First-principles data

am-InGaZnO4, O atom (bonded to 2 In and 1 Ga; 2.86 Å from the defect) at an O vacancy holding one H (charge -1; as H on metal; the missing O was bonded to 2 Ga and 1 Zn; nearest metals In at 2.0 Å, In at 2.1 Å, In at 2.4 Å, Ga at 2.8 Å and Ga at 3.5 Å)
functional: HSE06 on r2SCAN geometries
remark: such values missed their lab check; a learned potential made the glass; it may ionize in a larger cell; metals trap two of the electrons, and in HSE06 such forms are almost never as stable as charge +1
C_Q(¹⁷O): -4.87 MHz